Calculated properties

Q: What does r2SCAN+rVV10 give for SbAsP2 [R3m]?
A: The density of states at the Fermi level with spin-orbit coupling is 0.14 per eV per atom.

Q: What does r2SCAN give for CaPdAuGa$_{2}$ [No. 119]?
A: The density of states at the Fermi level with spin-orbit coupling is 0.40 per eV per atom.

Task: estimate the r2SCAN result for Sr2TaNbO6 [Fm-3m].
Answer: density of states at the Fermi level with spin-orbit coupling 0.24 per eV per atom

Q: What does r2SCAN give for CaYPt$_{2}$P$_{2}$ [No. 164]?
A: The density of states at the Fermi level with spin-orbit coupling is 0.20 per eV per atom and the atomisation energy per atom including spin-orbit effects is 5.26 eV atom⁻¹.

Task: estimate the r2SCAN result for Hf$_{2}$TiN$_{3}$ [No. 139].
Answer: density of states at the Fermi level with spin-orbit coupling 0.34 per eV per atom and atomisation energy per atom including spin-orbit effects 7.07 eV atom⁻¹

Task: estimate the r2SCAN result for Mg$_{5}$AgSn$_{4}$ [No. 123].
Answer: density of states at the Fermi level with spin-orbit coupling 0.37 per eV per atom

Task: estimate the r2SCAN result for Sr2GaSn [P21/m].
Answer: density of states at the Fermi level with spin-orbit coupling 0.47 per eV per atom

Task: estimate the r2SCAN result for La$_{2}$MgSnN [No. 123].
Answer: density of states at the Fermi level with spin-orbit coupling 0.48 per eV per atom

Q: What does r2SCAN give for MgHf$_{3}$Zr$_{2}$N$_{6}$ [No. 12]?
A: The density of states at the Fermi level with spin-orbit coupling is 0.18 per eV per atom and the atomisation energy per atom including spin-orbit effects is 6.82 eV atom⁻¹.

Q: What does r2SCAN give for BiNiTe [No. 198]?
A: The density of states at the Fermi level with spin-orbit coupling is 0.59 per eV per atom.

Q: What does r2SCAN give for HfPdSb [No. 62]?
A: The density of states at the Fermi level with spin-orbit coupling is 0.34 per eV per atom.

Q: What does r2SCAN give for CoRh$_{4}$Zn$_{2}$Sn [No. 123]?
A: The density of states at the Fermi level with spin-orbit coupling is 0.29 per eV per atom.

Q: What does r2SCAN give for CoPt$_{4}$Cu [No. 123]?
A: The density of states at the Fermi level with spin-orbit coupling is 0.81 per eV per atom and the atomisation energy per atom including spin-orbit effects is 4.97 eV atom⁻¹.

Task: estimate the r2SCAN result for Zr$_{2}$Ir$_{5}$Ga [No. 55].
Answer: density of states at the Fermi level with spin-orbit coupling 0.50 per eV per atom

Q: What does r2SCAN give for PtZnSi [No. 62]?
A: The density of states at the Fermi level with spin-orbit coupling is 0.29 per eV per atom and the atomisation energy per atom including spin-orbit effects is 4.27 eV atom⁻¹.

Task: estimate the r2SCAN result for BaNi$_{2}$SbAs [No. 129].
Answer: density of states at the Fermi level with spin-orbit coupling 0.67 per eV per atom

Task: estimate the r2SCAN result for VCo$_{2}$Pt$_{3}$ [No. 65].
Answer: density of states at the Fermi level with spin-orbit coupling 0.66 per eV per atom and atomisation energy per atom including spin-orbit effects 5.20 eV atom⁻¹

Task: estimate the r2SCAN result for Ti4BBi2 [I4/m].
Answer: density of states at the Fermi level with spin-orbit coupling 0.55 per eV per atom

Task: estimate the r2SCAN+rVV10 result for PaZrSe$_{4}$ [No. 12].
Answer: density of states at the Fermi level with spin-orbit coupling 0.58 per eV per atom

Q: What does r2SCAN give for V$_{5}$Cr$_{4}$Ir [No. 123]?
A: The density of states at the Fermi level with spin-orbit coupling is 0.63 per eV per atom and the atomisation energy per atom including spin-orbit effects is 4.48 eV atom⁻¹.

Task: estimate the r2SCAN result for Cr$_{6}$Rh$_{5}$Ir [No. 71].
Answer: density of states at the Fermi level with spin-orbit coupling 1.07 per eV per atom and atomisation energy per atom including spin-orbit effects 4.63 eV atom⁻¹

Q: What does r2SCAN give for TiSn$_{2}$V$_{2}$S$_{6}$ [No. 12]?
A: The density of states at the Fermi level with spin-orbit coupling is 0.26 per eV per atom.

Q: What does r2SCAN+rVV10 give for K$_{2}$MnAuS$_{4}$ [No. 70]?
A: The density of states at the Fermi level with spin-orbit coupling is 0.10 per eV per atom.

Task: estimate the r2SCAN result for Mo6AlSn [Pm-3].
Answer: density of states at the Fermi level with spin-orbit coupling 0.55 per eV per atom